DFT results

r2SCAN predicts that NbCoAu (space group Cmcm) has a worst-axis ρ0λ of 34.7 ×10⁻¹⁶ Ω m².

r2SCAN gives MgZr2 (space group I4/mmm, No. 139) a worst-axis ρ0λ of 28.2 ×10⁻¹⁶ Ω m².